{"formula": "tetragonal ZrSiO4", "sg": "I4_1/amd, no. 141", "case": "Zr self-interstitial", "xc": "r²SCAN with HSE06 band edges", "no. of unpaired electrons for defect charge +4": 0.00, "no. of unpaired electrons for defect charge +3": 1, "no. of unpaired electrons for defect charge +2": 0.00, "no. of unpaired electrons for defect charge +1": 1, "no. of unpaired electrons for defect charge 0": 0.00, "no. of unpaired electrons for defect charge -1": 1}
{"formula": "orthorhombic Zn2TaN3", "sg": "Cmc2_1, no. 36", "case": "N vacancy, crystallographic site 8b, atomic coordinates (0.16, 0.17, 0.38)", "xc": "r²SCAN with HSE06 band edges", "no. of unpaired electrons for defect charge +3": 0.00, "no. of unpaired electrons for defect charge +2": 1, "no. of unpaired electrons for defect charge +1": 0.00, "no. of unpaired electrons for defect charge 0": 1, "no. of unpaired electrons for defect charge -1": 0.00, "no. of unpaired electrons for defect charge -2": 1}
{"formula": "monoclinic CaGe2O5", "case": "substitutional F impurity at the O site, atomic position 4e: 0, 0.07, 0.25", "xc": "r²SCAN with HSE06 band edges", "no. of unpaired electrons for defect charge +1": 0.00, "no. of unpaired electrons for defect charge 0": 1, "no. of unpaired electrons for defect charge -1": 0.00}
{"formula": "orthorhombic perovskite KCaF3", "case": "Ca self-interstitial", "xc": "r²SCAN with HSE06 band edges", "remark": "further charges may be stable", "no. of unpaired electrons for defect charge +2": 0.00, "no. of unpaired electrons for defect charge +1": 1, "no. of unpaired electrons for defect charge 0": 0.00}